crystal, space group, case, theory, average DOS within approximately ±0.2 eV of the Fermi level [states/eV per atom]
PdIn₄(0 0 1) surface, P4/nbm, 17.4 Å thick film, DFT (LDA), 0.465
ZrIn₂(0 0 1) surface, I4₁/amd, 13.6 Å thick film, r2SCAN+SOC, 0.367